crystal  system  method  remark  result
amorphous oxide of In and Zn in the atomic ratio 5:1  O atom (neighbours Zn at 2.05 Å (which has 5 O), In at 2.14 Å (5 O), In at 2.17 Å (6 O), In at 2.17 Å (5 O); 3.39 Å from the defect) at an O vacancy (charge +2; the missing O was bonded to 3 In and 1 Zn; nearest metals Zn at 1.3 Å, In at 2.3 Å, In at 2.4 Å, In at 2.9 Å and Zn at 3.2 Å)  LAK with a full core hole on r2SCAN geometries  such values missed their lab check; a learned potential made the glass; includes a lasting rearrangement of the glass  ΔE$_{onset}$ (O K-edge XAS, relative to the same atom without the defect) -0.29 eV; O K-edge XAS centroid shift vs. the same atom in the defect-free structure -0.07 eV
intermediate II of the aqueous-phase acid hydrolysis of Si–O in Si(OH)F$_2$–OSiH$_3$ (SiO$_2$ cluster) with H$_3$O⁺  4 further explicit waters, etchant at 1 mol/L, associative path; at this point: adduct  ωB97M-V/SMD//B3LYP-D4  -  Wiberg bond order (WBO) of the silicon–oxygen bond to the leaving group 0.69; intrinsic atomic orbital partial charge on the central silicon atom 1.97 e; IAO charge q(O) of the leaving atom -1.02 e
a-InGaZnO (In:Ga:Zn = 2:1:3)  O atom (bonded to 1 In, 2 Ga and 1 Zn; 3.30 Å from the defect) at an O vacancy with one H 3.7 Å away (charge +1; as H on metal; the missing O was bonded to 3 In and 2 Zn; the metals nearest to the vacant site are Zn at 2.2 Å, In at 2.2 Å, In at 2.3 Å, In at 2.5 Å and Zn at 2.5 Å)  LAK on r2SCAN geometries  such values missed their lab check; a learned potential made the glass; the sign means little, as η is near 1  ¹⁷O QCC (C_Q) 3.12 MHz
magnesium oxide  substitutional gallium on the magnesium site adjacent to substitutional gallium on the magnesium site (GaMg–GaMg), charge +1, spin 1/2, about C2v symmetry, nucleus: Ga with 6 O at 2.07 to 2.27 Å, part of the defect and with the most spin  hybrid DFT (HSE06)  this charge is never the stable one  C$_Q$(⁶⁹Ga) -1.41 MHz; asymmetry parameter of the electric-field-gradient (EFG) tensor 0.58; Voronoi atomic spin population ρ 0.373 electrons; PAW-sphere s spin population of the atom 0.367 electrons; integrated p spin density inside the atomic PAW sphere 0.015 electrons; d-orbital spin population in the atom's PAW sphere -0.003 electrons
the reaction SiH3Cl* → SiH2Cl* + H* on Si-terminated tetragonal MoSi2(112) precovered with 6.5 Br per nm²  1.24 nm² cell  RPBE//rev-vdW-DF2  the surface itself rearranges; the layer has a lower arrangement that the search missed; the barrier may be too high, as the path starts above the reactants' lowest state; the layer rearranges into a higher form than its reference, and a lower one may exist; the reactant is unbound in this method, so this means little  E$_{TS}$ − E$_{IS}$, with the adsorbed reactant as initial state 1.68 eV
α-aluminum oxide  substitutional indium on the aluminum site (InAl), net spin 1 μB at charge +1 and 0 μB at charge 0  DD-r2SCAN  -  donor level (0/+) above E$_v$ 1.19 eV; donor ionization energy (0/+) 8.95 eV
COOH adsorbed on Ru(0001) precovered with 5.9 O per nm²  1.02 nm² cell  rev-vdW-DF2  -  sum of net atomic Bader charges over the adsorbate -0.21 e; ΔWF on adsorption -0.04 eV; top harmonic vibrational frequency of the adsorbed species 3310 cm^-1
diffusion of the pair of substitutional W and a vacancy on Al sites along the (112)[1-10] symmetric tilt grain boundary in θ-CuAl2  -  RPBE  not checked against measurements; the defect's lowest form includes an antisite, and might come apart  defect segregation energy, E$_{seg}$, from the CuAl$_2$ bulk to the boundary (negative for attraction) -1.27 eV
silicon  substitutional tellurium adjacent to interstitial fluorine (Te$_{\mathrm{Si}}$–F$_{\mathrm{i}}$), charge 0, spin 1/2, about C3v symmetry, nucleus: Si with 3 Si at 2.34 Å and 1 Te at 2.61 Å, with the most spin, mean of 3 alike  PBEsol on HSE06 geometries  the cell is far too small for this state; sensitive to the k-mesh  Voronoi atomic spin population ρ 0.052 electrons
amorphous oxide of Ga and Zn in the atomic ratio 1:5  Zn atom (bonded to 5 O; 3.50 Å from the defect) at an O vacancy with one H 2.4 Å away (charge -1; as H on metal; the missing O was bonded to 4 Zn; the metals nearest to the vacant site are Zn at 1.6 Å, Zn at 1.6 Å, Zn at 1.8 Å, Zn at 2.3 Å and Zn at 3.2 Å)  HSE06 on r2SCAN geometries  such values missed their lab check; a learned potential made the glass; the structure isn't a minimum in HSE06; it may ionize in a larger cell; metals trap two of the electrons, and in HSE06 such forms are almost never as stable as charge +1  C_Q (e²qQ/h) of ⁶⁷Zn 6.7 MHz
otherwise clean GaP(110)  reaction Cl* + H* → HCl(g) (recombinative desorption) at two bonded surface atoms (Ga-Cl and P-H), 1.25 nm² cell  HSE06-D3(BJ)//r2SCAN+rVV10  r2SCAN+rVV10 missed its lab check on barriers  E$_a$ 1.54 eV; reverse barrier height measured from the adsorbed product state 0.31 eV; overall E$_a$ (max. rise from any state to a later state, incl. desorption) 1.62 eV
gallium arsenide  arsenic-on-gallium antisite defect adjacent to interstitial hydrogen (As$_{\mathrm{Ga}}$–H$_{\mathrm{i}}$), charge -1, C3v symmetry, local vibrational mode: the 2nd highest of 2, a bend or wag of H across its bond to As, 2-fold degenerate  DFT (r2SCAN)  -  change in harmonic wavenumber upon deuteration at the defect's H site -227.9 cm^-1; harmonic frequency ratio r = ω(H)/ω(D) for deuterium substitution of the defect's hydrogen 1.408
Ge(111), with one H on each top Ge atom  etch step (*Ge)SiH2F + HF(g) + H2O(g) → *GeH + H2O(g) + SiH2F2(g) (HF breaking the last Si-Ge back bond, with H2O as the proton's relay), 1.25 nm² cell  HSE06-D3(BJ)//r2SCAN+rVV10 with a ωB97M-V cluster correction  not checked against measurements  E$_{coads}$ (both molecules before reaction, negative when bound) -0.71 eV; ΔE (separated reactants → separated products) -1.14 eV; energy of reaction from infinitely separated reactants to surface-bound products prior to desorption -1.61 eV; energy required to desorb both gaseous products 0.47 eV
a parallel bilayer of MgI2 sliding from AbC AbC to AbC BcA stacking  sites lettered from the bottom, anions in capitals  optB86b-vdW  not checked against measurements; sensitive to the choice of valence shells  binding energy between the layers in AbC AbC stacking 15.71 meV/Å^2; sliding barrier starting from the AbC AbC stacking configuration 16.75 meV per unit cell; sliding barrier per unit area out of AbC AbC stacking 1.125 meV/Å^2; energy barrier for sliding out of AbC BcA stacking 13.30 meV per unit cell; peak shear stress τ$_{max}$, sliding from the AbC AbC stacking 229 MPa
Al$_2$O$_3$/Si(001)  Si dangling bond (backed by two Si and one O) (charge -1; 0.6 Å into the Si from the interface; nearest its centre are Si at 0.0 Å, O at 1.8 Å and Si at 2.3 Å) in a stack  PBEsol on HSE06 geometries  atoms' shifts narrowly missed their lab check; one small model of the interface  defect-induced O 1s BE shift without final-state effects (one atom 3.3 Å from the defect center, higher signed value of the 2 site types there) -0.16 eV; initial-state Si 2p binding energy shift due to the defect, for a single atom 3.4 Å from the defect centre -0.02 eV; change in Si 2p binding energy on introducing the defect (initial-state model, 3-atom average at 3.7 Å from the defect centre) -0.10 eV; defect-induced chemical shift of the oxygen 1s binding energy (initial state, one atom, lower-valued of 2 environments at 3.7 Å from the defect centre) -0.60 eV; defect-induced O 1s BE shift without final-state effects (one atom 3.7 Å from the defect center, higher signed value of the 2 site types there) -0.15 eV; initial-state Si 2p binding energy shift due to the defect, for a single atom 3.8 Å from the defect centre -0.21 eV
β-Si3N4(0001) with 6.0 F and 6.0 NH per nm²  Cl atom (bonded to Hf; one of 4 alike) of intact adsorbed HfCl4, coverage 0.67 per nm²  r2SCAN+rVV10  -  interatomic distance between bonded Cl and Hf atoms 2.32 Å; height relative to the topmost heavy atom of the surface before adsorption 2.0 Å